Simulation summary

monoclinic Hg₆O₇Si₂ in C2/m, no. 12, nanosheet, 1 layer thick by MACE-MPA-0 (machine-learned potential) (remark: doubtful: it includes the strain energy of another functional's geometry) => energy of formation -1.17 eV per atom